1. bare W(110), reaction Ru(tmm)(CO)3 → Ru(tmm)(CO)2* + CO* (Ru(tmm)(CO)3 = tricarbonyl(trimethylenemethane)ruthenium) at a full inhibitor layer of butanal (bound by butanal → C4H7O* + ½ H2; 4.0 per nm²), less one molecule per cell,, 1.48 nm² cell, gas at 10 Pa: transition-state theory on r2SCAN+rVV10 (remark: not checked against measurements; from a constrained structure, not a true saddle; the inhibitors move aside, over an unknown barrier; the rate leaves out the wait in a deeper state, so may be far too fast; the top may be a constrained point on the way into the layer; the top may be too high; with estimated vibrations) log10 of the prefactor of the reaction from the adsorbed state in s⁻¹ (250 °C) 13.5, log10 of the rate constant of the reaction from the adsorbed state in s⁻¹ (250 °C) 4.0, log10 of the reverse rate constant in s⁻¹ (250 °C) -13.2, log10 of the reaction probability per collision (250 °C) -5.3